DFT results

At the r²SCAN+D4 level, La2AsTe (Pmmn, orthorhombic) (remark: doubtful: it includes the strain energy of another functional's geometry) shows a formation enthalpy of -1.90 eV/atom.
According to HSE, chalcopyrite AlLiTe2 has a formation enthalpy of -0.86 eV/atom.